Si dangling bond with three Si back-bonds near the SiO₂/Si₀.₇₅Ge₀.₂₅(001) interface, the Si₀.₇₅Ge₀.₂₅ strained to Si, 0.8 Å into the Si0.75Ge0.25 from interface 2, total charge 0, reaction: Si-F + H2O → Si-OH + HF / DFT-HSE06 (remark: one path at one site in one model; may include a change elsewhere in the stack; not checked against measurements) / E_rel of the initial state (ref. charge-neutral passivated site alone and free H₂O): 0.69 eV / energy at the top of the reaction barrier, taking the isolated uncharged passivated site plus H₂O in vacuum as zero: 1.37 eV / ΔE of the final state (reference: passivated site alone at q = 0 and free H₂O): 0.98 eV
Si dangling bond with three O back bonds near the interface of SiO₂ on 4H-SiC{0001} polar faces, 4.6 Å into the amorphous SiO2 from interface 1, the Si face, (0001), of 4H-SiC against SiO2, total charge 0, reaction: Si-F + H2O → Si-OH + HF / DFT-HSE06 (remark: one path at one site in one model; the bonds that change differ from those named; an end point may not be fully relaxed; not checked against measurements) / E_rel of the initial state (ref. charge-neutral passivated site alone and free H₂O): -0.07 eV / energy at the top of the reaction barrier, taking the isolated uncharged passivated site plus H₂O in vacuum as zero: 1.51 eV / ΔE of the final state (reference: passivated site alone at q = 0 and free H₂O): 0.30 eV
a Si dangling bond (backed by two O and one Si) near the interface of SiO2 on Si(110), 1.4 Å into the amorphous SiO2 from interface 1, total charge 0, reaction: Si-H + H2O → Si-OH + H2 / r2SCAN+rVV10 (remark: one path at one site in one model; not checked against measurements) / E_rel of the initial state (ref. charge-neutral passivated site alone and free H₂O): -0.62 eV / energy at the top of the reaction barrier, taking the isolated uncharged passivated site plus H₂O in vacuum as zero: 1.03 eV
Si dangling bond (backed by one Ge, one O and one Si) near the interface of HfO₂/SiO₂ on Si₀.₇₅Ge₀.₂₅(001) strained to Si, 0.6 Å into the Si0.75Ge0.25 from interface 1, the upper (001) face of Si0.75Ge0.25 against SiO2, total charge 0, reaction: Si-H + H2O → Si-OH + H2 / DFT-r2SCAN (remark: one path at one site in one model; not checked against measurements) / E_rel of the initial state (ref. charge-neutral passivated site alone and free H₂O): -1.64 eV / energy at the top of the reaction barrier, taking the isolated uncharged passivated site plus H₂O in vacuum as zero: 1.71 eV
trivalent Si center back-bonded to two Si atoms and one O atom near the interface of Si(001)/SiO₂/HfO₂, 0.5 Å into the Si from interface 4, the lower (001) face of Si against SiO2, total charge 0, reaction: Si-H + H2O → Si-OH + H2 / RPBE (remark: one path at one site in one model; not checked against measurements) / E_rel of the initial state (ref. charge-neutral passivated site alone and free H₂O): -0.68 eV
unsaturated bond on a Ge atom bonded to three O atoms, close to the interface of GeO₂ on Ge(001), 3.7 Å into the amorphous GeO2 from interface 2, total charge 0, reaction: Ge-H + H2O → Ge-OH + H2 / RPBE (remark: one path at one site in one model; not checked against measurements) / E_rel of the initial state (ref. charge-neutral passivated site alone and free H₂O): -0.20 eV / energy at the top of the reaction barrier, taking the isolated uncharged passivated site plus H₂O in vacuum as zero: 2.39 eV
a Ga dangling bond (backed by three N) near the interface of Al2O3 on Al0.25Ga0.75N(0001), 0.9 Å into the Al0.25Ga0.75N from interface 1, the Ga face, (0001), of Al0.25Ga0.75N against Al2O3, total charge 0, reaction: Ga-H + H2O → Ga-OH + H2 / DFT-HSE06 (remark: one path at one site in one model; not checked against measurements) / E_rel of the initial state (ref. charge-neutral passivated site alone and free H₂O): 0.68 eV / energy at the top of the reaction barrier, taking the isolated uncharged passivated site plus H₂O in vacuum as zero: 1.50 eV
Ga dangling bond backed by two As atoms and one O atom near the Al₂O₃ interface with the cation-terminated (001) face of In₀.₅Ga₀.₅As, 0.5 Å into the In0.5Ga0.5As from interface 2, the lower cation-terminated (001) face of In0.5Ga0.5As against Al2O3, total charge 0, reaction: Ga-H + H2O → Ga-OH + H2 / RPBE (remark: one path at one site in one model; an end point may not be fully relaxed; not checked against measurements) / E_rel of the initial state (ref. charge-neutral passivated site alone and free H₂O): 0.23 eV
Si dangling bond with three Si back-bonds in the near-interface region of Si(001) covered by Al₂O₃, 0.9 Å into the Si from interface 1, the upper (001) face of Si against Al2O3, total charge 0, reaction: Si-H + H2O → Si-OH + H2 / DFT-HSE06 (remark: one path at one site in one model; an end point may not be fully relaxed; not checked against measurements) / E_rel of the initial state (ref. charge-neutral passivated site alone and free H₂O): 0.30 eV
silicon dangling bond with two N neighbors and one O neighbor, near the interface between Si(001) and Si₄O₅N₂, 4.1 Å into the amorphous Si4O5N2 from interface 1, total charge 0, reaction: Si-Cl + H2O → Si-OH + HCl / HISS (remark: one path at one site in one model; an end point may not be fully relaxed; the path dips below its start; not checked against measurements) / E_rel of the initial state (ref. charge-neutral passivated site alone and free H₂O): -0.04 eV